| Compound | Case | Theory | Remark | Result |
|---|---|---|---|---|
| CH3C on Ru(10-15) | - | RPBE//rev-vdW-DF2 | the same calculation in rev-vdW-DF2 missed its lab check | E_form using CH4 gas and H2 gas as references 1.80 eV |
| Ir(cyclo[C(CHCH3)CHCHCHCH])(cod) adsorbed on Si-terminated IrSi(011) (axes b < a < c) | cod: 1,5-cyclooctadiene | optB88-vdW//rev-vdW-DF2 | the same calculation in rev-vdW-DF2 missed its lab check; some starts fell apart, so it may be short-lived | ΔEf (vs. Ir(s), CH4(g), H2(g)) 13.27 eV |
| CH3CCH3 adsorbed on the TiSi2 (131) facet terminated by silicon and titanium (C54 structure, a axis shortest, c axis longest) | - | optB88-vdW//rev-vdW-DF2 | the same calculation in rev-vdW-DF2 missed its lab check | E_form using CH4 gas and H2 gas as references 1.64 eV |
| hydrogen interstitial close to the amorphous HfO2/amorphous InGaZnO4 interface | 5.2 Å into the amorphous HfO2 from interface 1, bonded to 1 O at charge +1, bonded to 2 Hf at charge -1, Fermi level at the VBM of amorphous InGaZnO4, against H2 molecules | r²SCAN | one site in one model; not checked against measurements | formation energy for a defect charge of +1 -3.02 eV |
| Ta((CH3)3CN)(N(CH3)2)2 adsorbed on N-terminated ε-TaN(10-11) | - | optB88-vdW//rev-vdW-DF2 | the same calculation in rev-vdW-DF2 missed its lab check | E_f (vs. Ta(s), CH4(g), NH3(g), H2(g)) 1.20 eV |
| one Cl atom replacing one O atom in amorphous In-Ga-Zn oxide (In:Ga:Zn atomic ratio 3:1:1) | at an O site originally bonded to In at 2.06 Å, In at 2.06 Å, In at 2.17 Å, Fermi level at the conduction band minimum, against ½Cl2 and ½O2 | DD-PBE0 | a learned potential made the glass; not checked against measurements; one site in one model; includes a lasting rearrangement of the glass | energy of formation for charge state -1 1.81 eV |
| F_O defect in amorphous InGaZnO4 | at an O site originally bonded to Ga at 1.82 Å, In at 2.10 Å, In at 2.11 Å, Fermi level at the conduction band minimum, against ½F2 and ½O2 | HSE | a learned potential made the glass; not checked against measurements; one site in one model; includes a lasting rearrangement of the glass | energy of formation for charge state -1 0.55 eV |
| WO2(C2H5)Cl on W(110) | - | rev-vdW-DF2 | this method missed its lab check; some starts fell apart, so it may be short-lived | formation energy w.r.t. W(s) + CH4(g) + HCl(g) + H2O(g) + H2(g) -2.65 eV |